Simulation summary

amorphous SiO2 with 2.1 OSiMe3 and 2.1 OH per nm², surface C atom (bonded to 3 H, and to Mo of the adsorbate; 1.0 Å below the adsorbate-free surface's top heavy atom) beside reacted MoF6 (split into CH3F5Mo (with CH3 from the slab, with no bond to the surface) and F (on Si)), coverage 0.69 per nm²; r2SCAN ΔSCF on r2SCAN+rVV10 geometries (remark: its lab check passed, but had no case like this; one small patch, and a learned potential made the glass; the surface is metastable, as it has a lower form; other products may be lower); C 1s XPS peak position on a binding-energy scale zeroed at the adsorbate-free surface's vacuum level and calibrated with one measured line: 289.35 eV